Calculations on rhombohedral CGaV₂ (R3m, rhombohedral) with vdW-DF2 yield an energy of formation of -0.41 eV per atom.
With PBEsol, we obtain for triclinic C₅Ge₃ (P1, triclinic) an energy of formation of 0.77 eV per atom.